formula & case & theory & remark & result \\
\hline
hydrogen interstitial in a-InGaZnO$_4$ & 168-atom sample no. 1 & HSE06 (relaxed in HSE06) + transition-state theory with r2SCAN prefactors & a learned potential made the glass; the activation energy is too high, to judge by measurements; the highest saddle's energy is only estimated & activation energy of the defect's diffusivity (charge +1, 100 to 400 °C) 1.35 eV; log10 of the diffusivity's Arrhenius prefactor in cm²/s (charge +1, 100 to 400 °C) -0.1 \\
V_O in amorphous In-Zn-O (In:Zn = 5:1 at. ratio) & 174-atom sample no. 1 & HSE06 (relaxed in HSE06) + transition-state theory with r2SCAN prefactors & a learned potential made the glass; not checked against measurements & activation energy of the defect's diffusivity (charge +2, 100 to 400 °C) 1.19 eV; log10 of the diffusivity's Arrhenius prefactor in cm²/s (charge +2, 100 to 400 °C) -2.0 \\
hydrogen interstitial in a-Ga$_2$O$_3$ & 180-atom sample no. 4 & HSE06 + transition-state theory with r2SCAN prefactors & a learned potential made the glass; the activation energy is too high, to judge by measurements & activation energy of the defect's diffusivity (charge +1, 100 to 400 °C) 1.10 eV; log10 of the diffusivity's Arrhenius prefactor in cm²/s (charge +1, 100 to 400 °C) -2.3 \\
interstitial H in amorphous Ga-Zn-O with an Ga/Zn atomic ratio of 2/1 & 168-atom sample no. 7 & HSE06 + transition-state theory with r2SCAN prefactors & a learned potential made the glass; the activation energy is too high, to judge by measurements & activation energy of the defect's diffusivity (charge +1, 100 to 400 °C) 1.13 eV; log10 of the diffusivity's Arrhenius prefactor in cm²/s (charge +1, 100 to 400 °C) -1.9 \\